compound, symmetry, system, method, result
NiSBr, -, "2D slab, +6% uniaxial strain along a shortest lattice vector", revPBE, density of states within about 0.2 eV of the Fermi energy 0.740 states/eV per atom; elastic strain energy 21.57 meV per atom; uniaxial stress (tension positive) 3.954 N/m
marcasite RuP2, -, "+3% uniaxial strain along [100], other dimensions held", r²SCAN, average nearest-neighbour interatomic distance 2.307 Å; shortest bond length from Ru to its first coordination sphere 2.374 Å; maximum distance from Ru to its first-shell neighbors 2.402 Å
SrCaRuTaO6, F-43m, -, PET-OMat-S (machine-learned potential), cell volume per atom 12.7 Å3/atom
MoS3, -, 2D slab, r2SCAN+rVV10, theoretical E_gap 1.34 eV